Simulation summary

In₆AsSb₅ [Pmm2, #25], at the lattice parameters of Ga₆AsSb₅; HSE06; calculated band-gap energy: 1.09 eV
W₆NiGa [Pm3̄, #200], (110) in-plane biaxial strain of +3.6%, no out-of-plane cell relaxation; PBEsol; calculated band-gap energy: 0.00 eV
Au₃Pd [I4/mmm, #139], at the lattice parameters of Au₃Cu; MS1; calculated band-gap energy: 0.00 eV
ZnGaSiN₃ [Cc, #9]; HSE06; calculated band-gap energy: 4.26 eV
C9H7P3 [P-1]; HSE06+D3(BJ); calculated band-gap energy: 1.76 eV
SrTi₃O₇ [P2₁/m, #11]; HSE06; calculated band-gap energy: 4.00 eV
carbon disulphide [Pnma, #62], at p = 1.5 GPa; HSE06+D3(BJ); calculated band-gap energy: 3.32 eV
calcite-type aluminum orthoborate; LDA; calculated band-gap energy: 5.77 eV
Cs₂Rb₂HgSb₂ [R3̄m, #166], (0001)-plane biaxial strain: -1%; TASK; calculated band-gap energy: 2.50 eV
ordered Sr₀.₂₅Ca₁.₇₅Ni [P1, #1], (100) in-plane biaxial strain of +4.5%, no out-of-plane cell relaxation; r²SCAN+rVV10; calculated band-gap energy: 0.00 eV
Cs2RbKCd4P4 [C2/m], +2% biaxial strain in the (010) plane; r2SCAN; calculated band-gap energy: 0.48 eV
Pb2CdSnSe2S2 [Pm], +1.6% biaxial strain in the (100) plane; LDA; calculated band-gap energy: 0.00 eV
ScCsSe₂O₈ [P3̄m1, #164], at the lattice parameters of ScTlSe₂O₈; HSE06; calculated band-gap energy: 5.87 eV
Ag₃VS₃Te [R3m, #160]; HSE12s; calculated band-gap energy: 1.73 eV
Fe₇Pt₂Co₅ [P4/mmm, #123], at p = 12 GPa; MS-B86bl; calculated band-gap energy: 0.00 eV
SnPtSSe₃ [Pm, #6]; HSE06; calculated band-gap energy: 1.00 eV
Cd₂Mn₂SSe₃ [P1, #1], -1.2% strain applied along the [001] axis; HSE06; calculated band-gap energy: 2.34 eV
MgAl₂SnO₆ [P3̄m1, #164]; B3PW91; calculated band-gap energy: 1.80 eV
Ta₃W₂CN₄ [P3m1, #156], at the lattice parameters of Ta₃Zr₂CN₄; HSE06; calculated band-gap energy: 0.00 eV
Li₆H₂ClF₃ [Cm, #8]; PBEsol; calculated band-gap energy: 4.37 eV
Hf₂N₂Se [P6₃/mmc, #194]; HSE03; calculated band-gap energy: 1.24 eV
stannite Cu2ZnSiS4 [I-42m]; HSE06; calculated band-gap energy: 2.59 eV; vs measured: Cu2ZnSiS4 (β): optical gap 3.2 eV (powder, approximate, edge from α/β mixture, diffuse reflectance)
CaB₂S₄ [I4/m, #87]; TASK; calculated band-gap energy: 3.76 eV
pyrite-type lead(IV) oxide, (001) in-plane biaxial strain of +1%, no out-of-plane cell relaxation; r2SCAN; calculated band-gap energy: 0.00 eV; vs measured: unstrained PbO2 (β, P42/mnm): optical gap 1.7 eV